DFT results

- Cu2CdSiSe3Te (Cm): CAM-B3LYP calculated band gap E$_{g}$ 3.92 eV
- In-Ag-Sn compound In$_{2}$AgSn$_{2}$ (P3m1): LAK calculated band gap E$_{g}$ 0.00 eV
- Zr2MgIn (Pmmm): HSE06 calculated band gap E$_{g}$ 0.00 eV
- Ti-Ni-Ag compound Ti$_{2}$NiAg (P4mm): HSE06 calculated band gap E$_{g}$ 0.00 eV
- HfZr$_{5}$Al$_{3}$N$_{3}$ (hafnium zirconium aluminum nitride) (Cm), keeping the HfZr$_{5}$Ga$_{3}$N$_{3}$ lattice: HSE06 calculated band gap E$_{g}$ 0.00 eV
- La-Cu-Ga compound LaCuGa$_{6}$ (P4/mmm), keeping the LaAgGa$_{6}$ lattice: r²SCAN calculated band gap E$_{g}$ 0.00 eV
- Sn5SeTe4 (C2/m): revPBE0 calculated band gap E$_{g}$ 0.71 eV
- AsCaClHg (R-3m): B3LYP calculated band gap E$_{g}$ 0.83 eV
- MgZn4SSe4 (R3m), at 4.5 GPa: DD-PBE0 calculated band gap E$_{g}$ 2.92 eV
- ZGP (P-4m2), (001) biaxial strain, ε = +1%: MN12-SX calculated band gap E$_{g}$ 0.55 eV [expt.: unstrained ZnGeP2 (I-42d): band gap 2.2 eV]
- VWMo2Si8 (P4/mmm): LDA (VWN) calculated band gap E$_{g}$ 0.00 eV
- Cu$_{2}$LaLuO$_{2}$S$_{2}$ (P4mm): HSE06 calculated band gap E$_{g}$ 2.38 eV